Computed values

| Compound | System | Theory | Remark | Quadrupole coupling C_Q of ¹⁷O [MHz] | Field-gradient asymmetry η |
|---|---|---|---|---|---|
| amorphous InGaZnO4 | O atom (bonded to 2 Ga and 1 Zn; 2.80 Å from the defect) at an O vacancy holding two H (charge 0; as two H on metals; the missing O was bonded to 1 Ga and 3 Zn; nearest metals Zn at 1.7 Å, Zn at 1.9 Å, Zn at 2.5 Å, Ga at 3.1 Å and In at 3.4 Å) | r²SCAN | such values missed their lab check; a learned potential made the glass | 3.30 | 0.72 |